Computed values

* a shorted capacitor of polar (Pca21) Hf0.5Zr0.5O2 (001) on Ti-ended TiN(111) and under Ta-ended TaN(111), 8 cation planes thick, ordered alloy, rock-salt TiN and rock-salt TaN strained to fit the film, abrupt single-domain model, polarization counted from cubic fluorite, at the top electrode: RPBE on r2SCAN+rVV10 geometries (remark: the same calculation in r2SCAN+rVV10 missed its lab check; an electrode reconstructed; includes any change in the interface's bonding) switching-induced shift of the electron injection barrier (P away from minus toward the electrode) -0.75 eV